According to DFT-r2SCAN, copper germanide (Cu₃Ge) (Imm2, no. 44) has a C_abs/V of a small sphere in water (400–700 nm) of 16 μm²/μm³ and a C_abs/V of a small sphere in water (700–1350 nm) of 3.5 μm²/μm³. At the DFT-r2SCAN level, Zr₄V₄Ni₃Ru (Amm2, no. 38) shows a formation enthalpy of -0.30 eV/atom.